r²SCANh gives K2CuNbSe4 (No. 70) a calculated band gap of 2.0 eV. DFT-PBE predicts that β-MgPd3 (Pm-3m) has a density of 9.12 g/cm3, a formation energy with respect to competing phases of 8 meV/atom, an atomization energy per atom of 3.63 eV per atom and an electronic density of states at the Fermi level N(EF) of 1.05 per eV per atom. DFT-PBE predicts that UMn4P2 (No. 136) has a net magnetic moment μ of 0.0 μB/atom. DFT-PBE predicts that calcium bromide chloride (CaBrCl) (No. 31) has a formation energy from the elements of -2.2 eV per atom.